DFT results

[PBEsol+SOC] Dy2CuAu (Fm-3m): net magnetization = 2.3 Bohr magnetons per atom